La6RhAu2C [P21/c] was studied in r2SCAN, where its principal EFG component Vzz at the Au site equals -14.5 ×10²¹ V/m², its EFG asymmetry parameter η at the Au site equals 0.80, its absolute value of the nuclear quadrupole coupling constant of gold equals 192 MHz and its maximum gold nuclear quadrupole resonance (NQR) frequency equals 106 MHz.
Within r2SCAN + SOC, hole carriers in NbO2I [Pnma] (remark: The undoped crystal's own electrons and holes change the coefficient by 10 μV/K or more up to 10¹⁸ per cm³ at 900 K, and the second set's often at heavier doping and lower temperature too. Those values hang on the gap, and on giving electrons and holes the same relaxation time. r2SCAN usually makes a gap too narrow. HSE06 gives these bands a gap of 1.67 eV) is found to have a maximum PF/τ at 300 K of 12 ×10¹⁰ W/(m K² s), a maximum PF/τ at 600 K of 28 ×10¹⁰ W/(m K² s) and a maximum PF/τ at 900 K of 43 ×10¹⁰ W/(m K² s).
Within r2SCAN, tri-alpha-PbO2-type zinc tantalate is found to have a hole–LO-phonon Fröhlich coupling αh of 3.56, an E_bind of the hole polaron of 288 meV and a hole effective mass including the polaron correction of 6.8 m_0.
Within r2SCAN, V3PtC [R-3m] is found to have a convex hull distance ΔE_hull of 65 meV atom⁻¹, a cohesive energy of 6.01 eV/atom, a total density of states (TDOS) at EF of 0.35 per eV per atom, a band-structure Sommerfeld coefficient γ_band of 4.15 mJ/(mol K²), a mass density of 9.60 g/cm^3 and a formation energy per atom including spin-orbit coupling of -0.549 eV/atom.
Within r2SCAN with HSE06 band edges, Nb on the Te site (NbTe) in γ-tellurium dioxide (in the growth that favours it most) (remark: further charges may be stable) is found to have a formation energy E_f of the defect with charge +1 for a Fermi level at the top of the valence band of -0.45 eV, a formation energy E_f of the defect with charge 0 for a Fermi level at the top of the valence band of 2.27 eV and a formation energy E_f of the defect with charge -1 for a Fermi level at the top of the valence band of 4.50 eV.
ScAuAl2 [P4/mmm] was studied in r2SCAN, where its absolute value of the nuclear quadrupole coupling constant of gold equals 62.8 MHz and its maximum gold nuclear quadrupole resonance (NQR) frequency equals 31.4 MHz.
Within r2SCAN, Hf2FeIr [P4/mmm] is found to have a principal EFG component Vzz at the Hf site of -0.22 ×10²¹ V/m², an absolute value of the nuclear quadrupole coupling constant of hafnium of 17.8 MHz and a maximum hafnium nuclear quadrupole resonance (NQR) frequency of 3.81 MHz.
RbAcHgO3 [P21/m] was studied in r2SCAN, where its principal EFG component Vzz at the Hg site equals -77.6 ×10²¹ V/m² and its EFG asymmetry parameter η at the Hg site equals 0.00.